Computed values

crystal; case; theory; remark; molecular adsorption energy, E(surface + molecule) − E(surface) − E(molecule) [eV]
amorphous HfO2 with 6.7 OH per nm²; "Hf(NO3)4 adsorbed on a full inhibitor layer of acetic acid (bound by AcOH + OH* → C2H3O2* + H2O; 6.7 per nm²), 1.19 nm² cell"; rev-vdW-DF2//r2SCAN+rVV10; "not checked against measurements; one patch of a glass that a learned potential made"; -1.51